Computed values

Na2Al(OH)4Cl (space group P4/nmm); r2SCAN; in-plane (ab) hole effective mass: 2.9 m_e; effective hole mass along the crystallographic c axis: 26 m_e
tetragonal CaAlCmO4 (space group I4mm, No. 107); r2SCAN; in-plane (ab) hole effective mass: 2.1 m_e; effective hole mass along the crystallographic c axis: 3.4 m_e
triclinic Cs2 H2 O4 Pu1 (space group P-1, No. 2); r2SCAN; a-axis hole mass mh,a: 2.9 m_e
olivine LiScGeO4; r2SCAN; hole effective mass along b: 1.1 m_e; effective hole mass along the crystallographic c axis: 8.2 m_e; a-axis hole mass mh,a: 11 m_e
PdIr2S4 (space group Pnma); r2SCAN; hole effective mass along b: 1.7 m_e; effective hole mass along the crystallographic c axis: 2.5 m_e; a-axis hole mass mh,a: 2.9 m_e
monoclinic Ba1 Br6 Rb2 Sr1 (space group P21/c, No. 14); r2SCAN+rVV10; hole effective mass at 2° from the normal to the ab plane: 2.6 m_e; mh* (2° from a): 13 m_e; hole effective mass along b: 14 m_e
monoclinic Mo1 O5 U1 (space group C2/c, No. 15); r2SCAN+U; effective hole mass along the crystallographic c axis: 0.27 m_e; effective hole mass mh along the reciprocal axis a*: 4.3 m_e; hole effective mass along b: 5.5 m_e
trigonal Cl6 Ge1 K1 Tm1 (space group P312, No. 149); r2SCAN+rVV10; in-plane (ab) hole effective mass: 9.6 m_e; effective hole mass along the crystallographic c axis: 7.2 m_e
monoclinic As1 La3 O7 (space group C2/m, No. 12); r2SCAN; hole mass 2° off the c-axis: 3.6 m_e; hole mass 2° off the bc-plane normal: 6.2 m_e; hole effective mass along b: 23 m_e
ZnTe (space group P63mc); r2SCAN+rVV10; in-plane (ab) hole effective mass: 0.69 m_e; effective hole mass along the crystallographic c axis: 0.93 m_e; vs measured: ZnTe (phase not stated): hole mass = 0.6 m_e (300 K, zincblende and wurtzite not distinguished); ZnTe (zincblende, F-43m): hole mass = 0.65 m_e
rhombohedral I6 K1 Li2 Sb1 (space group R-3, No. 148); r2SCAN+rVV10; in-plane (ab) hole effective mass: 1.6 m_e; effective hole mass along the crystallographic c axis: 38 m_e
triclinic Ac1 Cu1 Ir1 O5 (space group P-1, No. 2); r2SCAN; hole effective mass at 5° from [10−1]: 1.0 m_e; hole effective mass at 21° from [101]: 3.8 m_e
RbGeIO6 (space group P312); r2SCAN; in-plane (ab) hole effective mass: 15 m_e; effective hole mass along the crystallographic c axis: 30 m_e
monoclinic Au1 Cu1 F6 (space group P21/c, No. 14); r2SCAN; a-axis hole mass mh,a: 0.32 m_e; hole effective mass along b: 0.73 m_e; hole effective mass perpendicular to the ab plane: 1.3 m_e
monoclinic Bi2 O10 Se1 Te2 (space group C2/c, No. 15); r2SCAN; mh* (17° from a): 4.1 m_e; hole effective mass at 17° from the normal to the ab plane: 9.8 m_e; hole effective mass along b: 12 m_e
NdYI6 (space group C2); r2SCAN+rVV10; hole effective mass at 9° from the normal to the ab plane: 0.61 m_e; mh* (9° from a): 2.0 m_e; hole effective mass along b: 4.5 m_e
monoclinic Bi3 K5 Sn1 (space group P21/c, No. 14); r2SCAN+rVV10; hole effective mass along b: 0.22 m_e; effective hole mass mh along the reciprocal axis a*: 1.7 m_e; effective hole mass along the crystallographic c axis: 2.4 m_e
tetragonal Ba1 Hf1 S1 Se2 (space group P4/mmm, No. 123); r2SCAN+rVV10; in-plane (ab) hole effective mass: 0.78 m_e; effective hole mass along the crystallographic c axis: 0.95 m_e
tetragonal NaNbO3 (space group P4/mbm); r2SCAN; in-plane (ab) hole effective mass: 2.7 m_e; effective hole mass along the crystallographic c axis: 1.1 m_e
C14H12AgN3O5 (space group P-1); r2SCAN+rVV10; mh* (3° from a): 21 m_e; effective hole mass along the crystallographic c axis: 31 m_e
orthorhombic Br3 Cl1 Np1 (space group Pmma, No. 51); r2SCAN+rVV10; hole effective mass along b: 3.1 m_e; effective hole mass along the crystallographic c axis: 38 m_e; a-axis hole mass mh,a: 39 m_e
Ce3PuO8 (space group R-3m); r2SCAN; in-plane (ab) hole effective mass: 14 m_e
rhombohedral Au1 Ca2 P1 (space group R3m, No. 160); r2SCAN+rVV10; in-plane (ab) hole effective mass: 2.7 m_e; effective hole mass along the crystallographic c axis: 0.92 m_e
orthorhombic O8 Ru1 Sr4 Ti1 (space group Cmmm, No. 65); r2SCAN; a-axis hole mass mh,a: 1.2 m_e; effective hole mass along the crystallographic c axis: 1.3 m_e
monoclinic Ca1 H1 K3 O8 P2 (space group C2/m, No. 12); r2SCAN; hole effective mass along b: 2.4 m_e; a-axis hole mass mh,a: 2.7 m_e; hole effective mass perpendicular to the ab plane: 43 m_e
Rb2Zn3(P2O7)2 (space group P21); r2SCAN; hole effective mass at 5° from [10−1]: 33 m_e; hole effective mass along b: 36 m_e
LiCd2InS4 (space group Cm); r2SCAN; hole effective mass along b: 0.58 m_e; hole mass 4° off the c-axis: 1.8 m_e; hole mass 4° off the bc-plane normal: 2.8 m_e
monoclinic Br8 Rb2 Sn3 (space group C2/m, No. 12); r2SCAN+rVV10; hole effective mass along b: 2.0 m_e; hole effective mass at 26° from the normal to the ab plane: 8.8 m_e; hole effective mass at 4° from [10−1]: 16 m_e
monoclinic Cl6 Mo1 Rb1 (space group C2/c, No. 15); r2SCAN+U+rVV10; effective hole mass along the crystallographic c axis: 1.8 m_e; hole effective mass along b: 3.2 m_e; effective hole mass mh along the reciprocal axis a*: 7.6 m_e
monoclinic Ca3 Cu2 Ni1 O16 P4 (space group P21, No. 4); r2SCAN+U; hole effective mass along b: 1.8 m_e
CaGeN2 (space group I-42d); r2SCAN; in-plane (ab) hole effective mass: 2.0 m_e; effective hole mass along the crystallographic c axis: 0.49 m_e
YInO3 (space group Pnma); r2SCAN; a-axis hole mass mh,a: 0.77 m_e; effective hole mass along the crystallographic c axis: 1.7 m_e; hole effective mass along b: 3.0 m_e